Computed values

| Crystal | Symmetry | System | Theory | Remark | Surface formation energy [J m⁻²] |
|---|---|---|---|---|---|
| rhombohedral NaLaTe2(0001) slab | R-3m, #166 | - | r2SCAN+rVV10 | may be polar | 0.89 |
| Mg2NiN2 | R-3m | (10-11) surface | r2SCAN+rVV10 | - | 1.11 |
| wurtzite MgSe | P63mc | (11-20) surface | r²SCAN | - | 0.51 |
| cubic LiWIn26P26(110) slab | F-43m, #216 | - | r²SCAN | may be polar | 0.65 |